DFT results

N on Si's site near the interface of pseudomorphic Si0.75Ge0.25 on Si(001), 0.3 Å into Si<sub>0.75</sub>Ge<sub>0.25</sub> from interface no. 1, site having 1 Ge and 3 Si atoms as bonding partners
functional: r2SCAN
remark: one site in one model; the same calculation in HSE06 missed its lab check
thermodynamic charge transition level ε(0/-1) referenced to the Si<sub>0.75</sub>Ge<sub>0.25</sub> valence band maximum: 0.34 eV

(0001) face of β-Si<sub>3</sub>N<sub>4</sub> bearing 6.0 NH<sub>2</sub> and 6.0 NH per 100 Å², reaction N-H* + AlMeCl2 → N-AlCl2* + CH4 (first ligand exchange), A<sub>cell</sub> = 1.50 nm²
functional: HSE06-D3(BJ)//r²SCAN+rVV10 with a ωB97M-V cluster correction
remark: not checked against measurements
E(pre-reaction complex) − E(surface) − E(gas-phase reactant): -2.18 eV
ΔE<sub>rxn</sub> (separated reactants → separated products): -1.42 eV
relative energy of the adsorbed product state before desorption (separated reactants = 0): -1.60 eV
desorption energy of the gaseous byproduct: 0.18 eV

amorphous oxide with a metal composition of In:Ga:Zn = 1:3:6, O atom (bonded to 2 Ga and 1 Zn at 1.84 to 1.99 Å), melt-quench model no. 8, without defects
functional: LAK on r²SCAN geometries
remark: such values missed their lab check; a learned potential made the glass
¹⁷O quadrupole coupling C_Q (eQV_zz/h): 4.94 MHz

ordinary Si-Si bond with an additional nitrogen atom close to the interface between SiO<sub>2</sub> and Si<sub>0.5</sub>Ge<sub>0.5</sub>(001) coherently strained to Si, d<sub>int</sub> = 1.6 Å (in Si<sub>0.5</sub>Ge<sub>0.5</sub>, from interface #1)
functional: TASK
remark: one site in one model; the defect moves or rebonds away from this site; its rebonding leaves an atom further out short of a bond; the same calculation in HSE06 missed its lab check
thermodynamic charge transition level ε(+1/-1) referenced to the Si<sub>0.5</sub>Ge<sub>0.5</sub> valence band maximum: 0.20 eV